crystal, case, theory, remark, result
initially clean asymmetric-dimer Si(100)-p(2×2) with Cl added to a coverage of 8.5 × 10¹⁴ atoms/cm², "recoil ejection of SiCl2 from the surface, kick along the outward normal to the group SiCl2 as a whole, which has 2 Si-Si bonds to the surface and whose Si lies 3.57 Å below the highest atom, 1.18 nm² cell at 0 K, one trajectory after a recoil of 6.226 eV", r2SCAN molecular dynamics, -, pull-back force on SiCl2 at 15.65 fs 2.99 eV/Å; pull-back force on SiCl2 at 32.38 fs 3.58 eV/Å; pull-back force on SiCl2 at 56.02 fs 3.48 eV/Å; pull-back force on SiCl2 at 91.79 fs 2.85 eV/Å; pull-back force on SiCl2 at 203.08 fs -0.04 eV/Å; pull-back force on SiCl2 at 310.4 fs -0.16 eV/Å
"rearranged form of amorphous SiO2 with free OH, then modified (added HCl: 4.1 per nm²)", "recoil ejection of SiCl2 from the surface, kick along the outward normal to the group SiCl2 as a whole, which has 2 Si-O bonds to the surface and whose Si lies 1.29 Å below the highest atom, 1.45 nm² cell at 0 K, one trajectory after a recoil of 32.21 eV", r2SCAN molecular dynamics, a learned potential made the glass, pull-back force on SiCl2 at 56.72 fs 1.94 eV/Å; pull-back force on SiCl2 at 67.22 fs 1.11 eV/Å; pull-back force on SiCl2 at 76.22 fs 0.49 eV/Å; pull-back force on SiCl2 at 86.72 fs 0.20 eV/Å